Calculated properties

ordered SnZnTe0.75Se1.25 [Cmm2] / LDA (remark: doubtful: it includes the strain energy of another functional's geometry) / ΔH_mix relative to SnZnSe2 (Pmn21) and SnZnTe2 (Pmn21) 21.73 meV per atom